{"compound": "Mg2AgZn6", "space_group": "No. 12", "method": "DFT (r2SCAN)", "real dielectric function ε1(633 nm)": -15, "imaginary dielectric function ε2(633 nm)": 30}
{"compound": "Ti4GaSi7", "space_group": "No. 119", "method": "DFT (r2SCAN)", "real dielectric function ε1(633 nm)": 14, "imaginary dielectric function ε2(633 nm)": 27}